Calculated properties

Crystal & Symmetry & System & Theory & Result \\
\hline
YSi2TaO8 & I-4m2 & - & DD-RSH-CAM & theoretical lowest direct bandgap 6.778 eV \\
BiGaSeTe2 & R-3m, No. 166 & - & r2SCAN+rVV10 & mean density of states in a window of roughly ±0.2 eV centred on E_F 0.047 states/eV per atom \\
scheelite lutetium orthovanadate & - & +4.5% [100]/[001] shear strain & PET-OMat-S (machine-learned potential) & E(ε) − E(0) 3.826 meV atom⁻¹; τ 2.346 GPa \\
AuAsS2 & Cm, No. 8 & constrained to the AuPS2 lattice & rev-vdW-DF2 & mean density of states in a window of roughly ±0.2 eV centred on E_F 0.160 states/eV per atom; ⟨v_F⟩ 3.123 10⁵ m/s \\
LiTlZrF6 & P312, No. 149 & - & DFT-PBEsol & C13 17.99 GPa; C33 34.64 GPa; C44 11.15 GPa; ν (Hill average) 0.325; aggregate compressional wave velocity V_P 3.021 km s⁻¹; polycrystalline shear wave velocity 1.538 km s⁻¹ \\
LiBeZrAu & F-43m, No. 216 & - & PET-OMAD-S+D3(BJ) (machine-learned potential) & K_0 127 GPa \\
Mn3Ga2Al & Cmmm, No. 65 & - & PBEsol+DMFT & largest paramagnetic-state d-shell local moment at long times 2.727 μ_B; maximum short-time (τ = 0) d-shell moment 3.090 μ_B \\
wurtzite magnesium selenide & - & - & DFT-r2SCAN & lowest zone-center optical phonon frequency (negative if imaginary) 60.29 cm⁻¹ \\